Q: What does HSE06 on r2SCAN geometries give for an O atom (bonded to 2 In and 1 Ga; 2.90 Å from the defect) at an O vacancy holding one H (charge -1; as H on metal; the missing O was bonded to 2 In and 1 Ga; nearest metals Ga at 1.8 Å, In at 2.2 Å, Zn at 2.7 Å, Ga at 3.0 Å and In at 3.2 Å) in amorphous InGaZnO4 of low density (4.75 g/cm³) (remark: such values missed their lab check; a learned potential made the glass; it may ionize in a larger cell; metals trap two of the electrons, and in HSE06 such forms are almost never as stable as charge +1; the sign means little, as η is near 1)?
A: The ¹⁷O quadrupole coupling constant (C_Q) is 4.79 MHz.